Calculated properties

LaRh2Si2 [I4/mmm], (100) surface, 6.1 Å film by r2SCAN => work function Φ 3.9 eV
YTi2Ga2 (1 0 0) surface [I4/mmm], t_film = 4.0 Å by HSE06 (remark: doubtful: it includes the strain energy of another functional's geometry) => surface energy γ 1.6 J/m2
Ga2NP (0 1 0) surface [Cm], t_film = 7.0 Å by LDA => calculated smallest direct gap 0.753 eV
Cs2SrMnBr6 [P-3m1], (10-10) surface, 13.3 Å film by HSE06 => avg. NN distance r_NN 2.947 Å, slab thickness d between the centres of the outermost atoms 11.32 Å, minimum nearest-neighbour distance 2.699 Å
AuTlS2 [P4/mbm], thallium-site gallium, 1/8 substitution by optB88-vdW (remark: doubtful: it includes the strain energy of another functional's geometry) => ΔE_sub 0.5 eV
TiIr2In [P4/mmm] by SOGGA11 => DOS within ~0.4 eV of E_F 0.435 states/eV per atom
Hf2ZrV2Se10 [C2/m] by optB86b-vdW => DOS within ~0.4 eV of E_F 0.507 states/eV per atom, spin polarization near the Fermi level 66.32 %, largest atomic spin magnetic moment 1.205 μ_B
La2Ta4Si3GeC2 [I4mm] by r2SCAN-L (remark: doubtful: it includes the strain energy of another functional's geometry) => ΔE_f -0.6 eV per atom
Mg2Au3Ag3 [Immm], gold-site nickel (14-fold site), 1/12 substitution by LDA (remark: doubtful: it includes the strain energy of another functional's geometry) => ΔE_sub 1.1 eV
Ni3CuO [Pm-3m] by WC => DOS within ~0.4 eV of E_F 1.152 states/eV per atom
WTiC2 [Pmm2] by PBEsol => DOS within ~0.4 eV of E_F 0.765 states/eV per atom
Be3ZnTe3S [R3m] by r2SCAN => Debye temperature from elastic constants 342.9 K
V7Rh [I4/mmm], Cr substituting for V (next to 1 Rh and 13 V), 1 in 28 by MS1 (remark: doubtful: it includes the strain energy of another functional's geometry) => ΔE_sub 0.1 eV
AuAgF6 [P312], fluorine-site chlorine, 1/18 substitution by HSE06 => a 5.479 Å, c-axis length 5.208 Å, average distance from the dopant atom to the nearest neighboring atom 2.259 Å, relative change in volume per atom 2.998 %
SrNiCuSi [P-6m2], (11-20) surface, 8.1 Å film by r2SCAN => DOS within ~0.2 eV of E_F 0.573 states/eV per atom
Sc6In2O [Fm-3m], neutral indium self-interstitial, 36-site supercell by r2SCAN => DOS within ~0.4 eV of E_F 0.987 states/eV per atom
ZrSnGeSiO8 [P1] by PBEsol (remark: doubtful) => orientationally averaged effective hole mass (harmonic average) 4.361 mₑ
KAsS3 [P2_1], neutral sulfur-on-arsenic antisite, 30-site supercell by r2SCANh => calculated highest occupied to lowest unoccupied eigenvalue gap 1.238 eV, total spin magnetic moment of the cell 1 μ_B, largest atomic spin magnetic moment 0.282 μ_B
PtNi2Si3 [R3m], silicon-site tin (site 1 of 3), 1/12 substitution by optB88-vdW => DOS within ~0.4 eV of E_F 0.403 states/eV per atom
BaRu2Ge2 [Fddd] by BEEF-vdW => DOS within ~0.2 eV of E_F 0.296 states/eV per atom
CaPd2Sb (1 1 0) surface [Pnma], t_film = 7.8 Å by r2SCAN => avg. NN distance r_NN 2.708 Å, slab thickness d between the centres of the outermost atoms 6.655 Å, minimum nearest-neighbour distance 2.604 Å
Zr3GeO8 [I-42m], zirconium-site strontium (8-fold site), 1/6 substitution by HSE06 (remark: doubtful: it includes the strain energy of another functional's geometry) => ΔE_sub 8.4 eV
SrRhAuGa2 [P4/nmm] by PET-MAD-S 1.6 (machine-learned potential) => bulk modulus B 83 GPa
PbZn3S4 [P-43m], zinc-site lithium, 1/12 substitution by HSE06 => ΔE_sub -0.6 eV
SnSi15 [P3m1], neutral silicon-site vacancy (site 9 of 15), supercell size: 64 atoms, chemical potential limit: Si-rich by TM (remark: doubtful: it includes the strain energy of another functional's geometry) => E_f 3.2 eV
Sr2Ag2ZrS5 (0 1 0) surface [C2/m], t_film = 7.7 Å by r2SCAN => calculated smallest direct gap 2.262 eV
KBaHgSb (1 1 0) surface [F-43m], t_film = 5.8 Å by r2SCAN+rVV10 => electron affinity 2.0 eV
LiScPdSn [F-43m], tin-site lead, 1/8 substitution by r2SCAN => ΔE_sub 0.6 eV
TaNbW6 [Cmmm], neutral tungsten-site vacancy (site 1 of 3), 32-atom supercell, elemental reference states by r2SCAN => E_f 3.8 eV
BaLa2ZnO5 [I4/mcm], barium-site strontium, 1/4 substitution by PBEsol+D3 (remark: doubtful: it includes the strain energy of another functional's geometry) => ΔE_sub 0.3 eV
Cd4SSe3 [P3m1], Ga substituting for Cd (site 3 of 8), 1 in 24 by MACE-MPA-0 (machine-learned potential) => ΔE_sub 0.5 eV
Rb3FeO3 [C2/m], Sn substituting for Fe, 1 in 6 by HSE06 => calculated largest energy gap near the Fermi level 1.362 eV, calculated highest occupied to lowest unoccupied eigenvalue gap 1.319 eV, total spin magnetic moment of the cell 4 μ_B, largest atomic spin magnetic moment 3.855 μ_B